First-principles data

With GGA-PBEsol, we obtain for InCuO in Cmme, orthorhombic (P = 10 GPa) a distance from oxygen to the furthest atom in its first coordination sphere of 1.841 angstrom and a volume change of -18.67 %.
Calculations on Mg2CuHgO4 in R3m, rhombohedral with DFT-LDA (remark: doubtful: it includes the strain energy of another functional's geometry) yield an enthalpy of formation of -1.82 eV atom⁻¹.
Calculations on TaSbO5 in Cmmm with HSE yield a calculated minimum direct band gap of 2.253 eV.
With GGA-PBEsol, we obtain for MnCl2 in C2/m (-2% biaxial strain in the (001) plane) a calculated band gap of 1.59 eV.